DFT results

| formula | case | functional | remark | Al–O bond length, the shortest bond of the Al atom [Å] | net atomic charge of Al from Bader analysis [e] |
|---|---|---|---|---|---|
| Al on W's site in a stack of monoclinic HfO2(010) between W(110) electrodes with 5.6 more O per nm² | in the electrode's outer plane at interface 1, at a site bonded to 1 O + 10 W, 9.4×10¹³ per cm² | DFT (r2SCAN) | one site in one model | 1.87 | 1.59 |